With DFT (LDA), we obtain for polar orthorhombic (Pca21) ZrO2 with Sc on 6.25% of the cation sites and compensating vacancies on 1.56% of the O sites ((111) film at +1% biaxial strain, one quasi-random Zr30Sc2O63 cell, single domain, axis 1 the long one and 3 along the polarization as counted from fluorite) (remark: not checked against measurements) an elastic stiffness constant C<sub>44</sub> of 76 GPa, an elastic stiffness constant C<sub>55</sub> of 77 GPa and an elastic stiffness constant C<sub>66</sub> of 111 GPa.

With DFT-PBEsol, we obtain for polar orthorhombic (Pca21) HfO2 with Ba on 3.12% of the cation sites and compensating vacancies on 1.56% of the O sites ((001) film at 0% biaxial strain, one quasi-random Hf31BaO63 cell, single domain, axis 1 the long one and 3 along the polarization as counted from fluorite) (remark: not checked against measurements) an elastic stiffness constant C<sub>44</sub> of 88 GPa, an elastic stiffness constant C<sub>55</sub> of 85 GPa and an elastic stiffness constant C<sub>66</sub> of 119 GPa.

Calculations on polar orthorhombic (Pca21) ZrO2 with Al on 6.25% of the cation sites and compensating vacancies on 1.56% of the O sites ((001) film at -2% biaxial strain, one quasi-random Zr30Al2O63 cell, single domain, axis 1 the long one and 3 along the polarization as counted from fluorite) with DFT (LDA) (remark: not checked against measurements) yield an elastic stiffness constant C<sub>44</sub> of 72 GPa, an elastic stiffness constant C<sub>55</sub> of 76 GPa and an elastic stiffness constant C<sub>66</sub> of 118 GPa.

With r2SCAN+rVV10, we obtain for Hf<sub>0.5</sub>Zr<sub>0.5</sub>O<sub>2</sub> (polar orthorhombic Pca2₁) doped with Ca on 6.25% of the cation sublattice and charge-balanced by vacancies on 3.12% of O sites ((001) layer strained biaxially by 0%, random alloy modelled by a single Hf<sub>15</sub>Zr<sub>15</sub>Ca<sub>2</sub>O<sub>62</sub> SQS, no domain walls, long axis as 1 and polarization direction as 3, fluorite taken as the nonpolar reference) (remark: not checked against measurements) an elastic stiffness constant C<sub>44</sub> of 84 GPa, an elastic stiffness constant C<sub>55</sub> of 77 GPa and an elastic stiffness constant C<sub>66</sub> of 108 GPa.

With DFT-PBEsol, we obtain for Hf<sub>0.5</sub>Zr<sub>0.5</sub>O<sub>2</sub> (polar orthorhombic Pca2₁) doped with La on 6.25% of the cation sublattice and charge-balanced by vacancies on 1.56% of O sites ((111) layer strained biaxially by +1%, random alloy modelled by a single Hf<sub>15</sub>Zr<sub>15</sub>La<sub>2</sub>O<sub>63</sub> SQS, no domain walls, long axis as 1 and polarization direction as 3, fluorite taken as the nonpolar reference) (remark: not checked against measurements) an elastic stiffness constant C<sub>44</sub> of 77 GPa, an elastic stiffness constant C<sub>55</sub> of 68 GPa and an elastic stiffness constant C<sub>66</sub> of 101 GPa.

With DFT-HSE06, we obtain for O-deficient orthorhombic Pca2_1 HfO<sub>2</sub> with uncompensated vacancies on 4.69% of the O sites (zero stress, Hf<sub>32</sub>O<sub>61</sub> supercell, single domain, axis 1 ∥ long axis, axis 3 ∥ P (fluorite reference)) (remark: not checked against measurements) an elastic stiffness constant C<sub>44</sub> of 98 GPa, an elastic stiffness constant C<sub>55</sub> of 92 GPa and an elastic stiffness constant C<sub>66</sub> of 135 GPa.

Calculations on ZrO<sub>2</sub> in the polar orthorhombic Pca2_1 structure with La replacing 3.12% and Al replacing 3.12% of the cations, charge-balanced by vacancies on 1.56% of the O sites (at zero stress, single quasirandom Zr<sub>30</sub>LaAlO<sub>63</sub> supercell without domain walls, tensor axes: 1 long axis, 3 along P (P = 0 in fluorite)) with r2SCAN+rVV10 (remark: not checked against measurements) yield an elastic stiffness constant C<sub>44</sub> of 84 GPa, an elastic stiffness constant C<sub>55</sub> of 84 GPa and an elastic stiffness constant C<sub>66</sub> of 114 GPa.

With DFT-r2SCAN, we obtain for HfO<sub>2</sub> (polar orthorhombic Pca2₁) doped with Sc on 6.25% of the cation sublattice and charge-balanced by vacancies on 1.56% of O sites ((111) layer strained biaxially by +1%, random alloy modelled by a single Hf<sub>30</sub>Sc<sub>2</sub>O<sub>63</sub> SQS, no domain walls, long axis as 1 and polarization direction as 3, fluorite taken as the nonpolar reference) (remark: not checked against measurements) an elastic stiffness constant C<sub>44</sub> of 87 GPa, an elastic stiffness constant C<sub>55</sub> of 76 GPa and an elastic stiffness constant C<sub>66</sub> of 117 GPa.

With r2SCAN+rVV10, we obtain for cation-codoped polar orthorhombic ZrO<sub>2</sub> containing Y (6.25% of cation sites) and Nb (6.25% of cation sites) ((001) layer strained biaxially by 0%, random alloy modelled by a single Zr<sub>28</sub>Y<sub>2</sub>Nb<sub>2</sub>O<sub>64</sub> SQS, no domain walls, long axis as 1 and polarization direction as 3, fluorite taken as the nonpolar reference) (remark: not checked against measurements) an elastic stiffness constant C<sub>44</sub> of 85 GPa, an elastic stiffness constant C<sub>55</sub> of 85 GPa and an elastic stiffness constant C<sub>66</sub> of 121 GPa.

Calculations on polar orthorhombic (Pca21) ZrO2 ((011) film at +2% biaxial strain, single domain, axis 1 the long one and 3 along the polarization as counted from fluorite) with DFT (LDA) (remark: not checked against measurements) yield an elastic stiffness constant C<sub>44</sub> of 84 GPa, an elastic stiffness constant C<sub>55</sub> of 80 GPa and an elastic stiffness constant C<sub>66</sub> of 118 GPa.

Calculations on Hf<sub>0.5</sub>Zr<sub>0.5</sub>O<sub>2</sub> (polar orthorhombic Pca2₁) doped with Ga on 12.5% of the cation sublattice and charge-balanced by vacancies on 3.12% of O sites ((001) layer strained biaxially by +2%, random alloy modelled by a single Hf<sub>14</sub>Zr<sub>14</sub>Ga<sub>4</sub>O<sub>62</sub> SQS, no domain walls, long axis as 1 and polarization direction as 3, fluorite taken as the nonpolar reference) with DFT (LDA) (remark: not checked against measurements; the polar phase is strongly distorted) yield an elastic stiffness constant C<sub>44</sub> of 68 GPa, an elastic stiffness constant C<sub>55</sub> of 47 GPa and an elastic stiffness constant C<sub>66</sub> of 72 GPa.

Calculations on polar orthorhombic (Pca21) ZrO2 with Al on 3.12% of the cation sites, Sc on 3.12% of the cation sites and compensating vacancies on 1.56% of the O sites (stress-free, one quasi-random Zr30AlScO63 cell, single domain, axis 1 the long one and 3 along the polarization as counted from fluorite) with r2SCAN+rVV10 (remark: not checked against measurements) yield an elastic stiffness constant C<sub>44</sub> of 67 GPa, an elastic stiffness constant C<sub>55</sub> of 66 GPa and an elastic stiffness constant C<sub>66</sub> of 105 GPa.

Calculations on ZrO<sub>2</sub> (polar orthorhombic Pca2₁) doped with Gd on 6.25% of the cation sublattice and charge-balanced by vacancies on 1.56% of O sites ((111) layer strained biaxially by -1%, random alloy modelled by a single Zr<sub>30</sub>Gd<sub>2</sub>O<sub>63</sub> SQS, no domain walls, long axis as 1 and polarization direction as 3, fluorite taken as the nonpolar reference) with r2SCAN+rVV10 (remark: not checked against measurements) yield an elastic stiffness constant C<sub>44</sub> of 74 GPa, an elastic stiffness constant C<sub>55</sub> of 79 GPa and an elastic stiffness constant C<sub>66</sub> of 114 GPa.

Calculations on ZrO<sub>2</sub> (polar orthorhombic Pca2₁) doped with Yb on 6.25% of the cation sublattice and charge-balanced by vacancies on 1.56% of O sites (at zero stress, single quasirandom Zr<sub>30</sub>Yb<sub>2</sub>O<sub>63</sub> supercell without domain walls, tensor axes: 1 long axis, 3 along P (P = 0 in fluorite)) with r2SCAN+rVV10 (remark: not checked against measurements) yield an elastic stiffness constant C<sub>44</sub> of 82 GPa, an elastic stiffness constant C<sub>55</sub> of 78 GPa and an elastic stiffness constant C<sub>66</sub> of 112 GPa.

With DFT-HSE06, we obtain for cation-codoped polar orthorhombic HfO<sub>2</sub> containing Gd (3.12% of cation sites) and Nb (3.12% of cation sites) (at zero stress, single quasirandom Hf<sub>30</sub>GdNbO<sub>64</sub> supercell without domain walls, tensor axes: 1 long axis, 3 along P (P = 0 in fluorite)) (remark: not checked against measurements) an elastic stiffness constant C<sub>44</sub> of 97 GPa, an elastic stiffness constant C<sub>55</sub> of 88 GPa and an elastic stiffness constant C<sub>66</sub> of 132 GPa.

Calculations on ZrO<sub>2</sub> (polar orthorhombic Pca2₁) doped with La on 6.25% of the cation sublattice and charge-balanced by vacancies on 1.56% of O sites ((001) layer strained biaxially by 0%, random alloy modelled by a single Zr<sub>30</sub>La<sub>2</sub>O<sub>63</sub> SQS, no domain walls, long axis as 1 and polarization direction as 3, fluorite taken as the nonpolar reference) with r2SCAN+rVV10 (remark: not checked against measurements) yield an elastic stiffness constant C<sub>44</sub> of 82 GPa, an elastic stiffness constant C<sub>55</sub> of 76 GPa and an elastic stiffness constant C<sub>66</sub> of 107 GPa.